Calculated properties

orthorhombic AlGa6Sc5 (space group Immm, No. 71)
functional: r²SCAN
Sc-3d N(EF) per eV per Sc atom: 0.70
Ga-4s N(EF) per eV per Ga atom: 0.031
Ga-4p N(EF) per eV per Ga atom: 0.24
Al-3p N(EF) per eV per Al atom: 0.18

Ba2YbCu4O8 (space group Cmmm)
functional: r²SCAN
Ba-5d N(EF) per eV per Ba atom: 0.012
Yb-5d N(EF) per eV per Yb atom: 0.006
Yb-4f N(EF) per eV per Yb atom: 0.084
Cu-3d N(EF) per eV per Cu atom: 0.25
O-2p N(EF) per eV per O atom: 0.13

orthorhombic Al2ZnCa2 (space group Immm, No. 71)
functional: r²SCAN
Ca-3d N(EF) per eV per Ca atom: 0.50
Zn-3d N(EF) per eV per Zn atom: 0.011
Al-3p N(EF) per eV per Al atom: 0.33

orthorhombic PtZrSi2 (space group Cmcm, No. 63)
functional: r²SCAN
Zr-4d N(EF) per eV per Zr atom: 0.38
Pt-5d N(EF) per eV per Pt atom: 0.046
Si-3p N(EF) per eV per Si atom: 0.054

tetragonal AuRu2Ta (space group P4/mmm, No. 123)
functional: r²SCAN
Ta-5d N(EF) per eV per Ta atom: 0.18
Ru-4d N(EF) per eV per Ru atom: 0.78
Au-5d N(EF) per eV per Au atom: 0.13

orthorhombic In3ZnZr2 (space group Cmmm, No. 65)
functional: r²SCAN
Zr-4d N(EF) per eV per Zr atom: 0.84
Zn-3d N(EF) per eV per Zn atom: 0.008
In-5s N(EF) per eV per In atom: 0.023
In-5p N(EF) per eV per In atom: 0.17

orthorhombic GaZn2AuBa (space group Imm2, No. 44)
functional: r²SCAN
Ba-5d N(EF) per eV per Ba atom: 0.71
Au-5d N(EF) per eV per Au atom: 0.086
Zn-3d N(EF) per eV per Zn atom: 0.009
Ga-4s N(EF) per eV per Ga atom: 0.049
Ga-4p N(EF) per eV per Ga atom: 0.68

monoclinic Ce4PbS8 (space group C2/m, No. 12)
functional: r2SCAN+rVV10
Pb-6s N(EF) per eV per Pb atom: 0.009
Pb-6p N(EF) per eV per Pb atom: 0.020
Ce-5d N(EF) per eV per Ce atom: 0.012
Ce-4f N(EF) per eV per Ce atom: 5.10
S-3p N(EF) per eV per S atom: 0.015

Cu2SnTe3 (space group Fdd2)
functional: r2SCAN+rVV10
Cu-3d N(EF) per eV per Cu atom: 0.031
Sn-5s N(EF) per eV per Sn atom: 0.035
Sn-5p N(EF) per eV per Sn atom: 0.010
Te-5s N(EF) per eV per Te atom: 0.003
Te-5p N(EF) per eV per Te atom: 0.061

hexagonal Rh6ScGeP3 (space group P-6, No. 174)
functional: r²SCAN
Sc-3d N(EF) per eV per Sc atom: 0.39
Rh-4d N(EF) per eV per Rh atom: 0.53
Ge-4s N(EF) per eV per Ge atom: 0.012
Ge-4p N(EF) per eV per Ge atom: 0.22
P-3p N(EF) per eV per P atom: 0.25

Ni5Pt2Si3 (space group Cmc21)
functional: r²SCAN
Ni-3d N(EF) per eV per Ni atom: 0.63
Pt-5d N(EF) per eV per Pt atom: 0.23
Si-3p N(EF) per eV per Si atom: 0.31

orthorhombic Rh6MnSc5 (space group Immm, No. 71)
functional: r²SCAN
Sc-3d N(EF) per eV per Sc atom: 0.19
Mn-3d N(EF) per eV per Mn atom: 0.098
Rh-4d N(EF) per eV per Rh atom: 0.13

BiZr2O2 (space group I4/mmm)
functional: r²SCAN
Bi-6s N(EF) per eV per Bi atom: 0.007
Bi-6p N(EF) per eV per Bi atom: 0.092
Zr-4d N(EF) per eV per Zr atom: 0.64
O-2p N(EF) per eV per O atom: 0.039

orthorhombic Fe4B3 (space group Pnma, No. 62)
functional: r²SCAN
Fe-3d N(EF) per eV per Fe atom: 0.59
B-2p N(EF) per eV per B atom: 0.14

triclinic Cm3Os2O10 (space group P-1, No. 2)
functional: r²SCAN
Cm 6d PDOS at EF (states/eV/Cm atom): 0.012
Cm 5f PDOS at EF (states/eV/Cm atom): 0.013
Os-5d N(EF) per eV per Os atom: 0.21
O-2p N(EF) per eV per O atom: 0.045

orthorhombic InAgNi (space group Cmcm, No. 63)
functional: r²SCAN
Ni-3d N(EF) per eV per Ni atom: 0.70
Ag-4d N(EF) per eV per Ag atom: 0.046
In-5s N(EF) per eV per In atom: 0.088
In-5p N(EF) per eV per In atom: 0.36

tetragonal Ga4Ir5Mo (space group P4/mmm, No. 123)
functional: r²SCAN
Mo-4d N(EF) per eV per Mo atom: 0.71
Ir-5d N(EF) per eV per Ir atom: 0.36
Ga-4s N(EF) per eV per Ga atom: 0.042
Ga-4p N(EF) per eV per Ga atom: 0.096

WPd2Au (space group P4/mmm)
functional: r²SCAN
W-5d N(EF) per eV per W atom: 0.89
Pd-4d N(EF) per eV per Pd atom: 0.29
Au-5d N(EF) per eV per Au atom: 0.13

tetragonal GaPd6Nb (space group P4/mmm, No. 123)
functional: r²SCAN
Nb-4d N(EF) per eV per Nb atom: 0.47
Pd-4d N(EF) per eV per Pd atom: 0.086
Ga-4s N(EF) per eV per Ga atom: 0.019
Ga-4p N(EF) per eV per Ga atom: 0.33

tetragonal ZnRh2La2 (space group P4/mbm, No. 127)
functional: r²SCAN
La-5d N(EF) per eV per La atom: 0.65
La-4f N(EF) per eV per La atom: 0.085
Rh-4d N(EF) per eV per Rh atom: 0.40
Zn-3d N(EF) per eV per Zn atom: 0.014

tetragonal IrRh3Ca2Sb4 (space group P-4m2, No. 115)
functional: r²SCAN
Ca-3d N(EF) per eV per Ca atom: 0.31
Rh-4d N(EF) per eV per Rh atom: 0.63
Ir-5d N(EF) per eV per Ir atom: 0.83
Sb-5s N(EF) per eV per Sb atom: 0.065
Sb-5p N(EF) per eV per Sb atom: 0.35

tetragonal Y4P3S (space group I4/mmm, No. 139)
functional: r²SCAN
Y-4d N(EF) per eV per Y atom: 0.32
P-3p N(EF) per eV per P atom: 0.068
S-3p N(EF) per eV per S atom: 0.040

hexagonal ZnAuSc (space group P-62m, No. 189)
functional: r²SCAN
Sc-3d N(EF) per eV per Sc atom: 1.35
Au-5d N(EF) per eV per Au atom: 0.072
Zn-3d N(EF) per eV per Zn atom: 0.009

hexagonal Pd6ScSi4 (space group P-6m2, No. 187)
functional: r²SCAN
Sc-3d N(EF) per eV per Sc atom: 0.97
Pd-4d N(EF) per eV per Pd atom: 0.19
Si-3p N(EF) per eV per Si atom: 0.34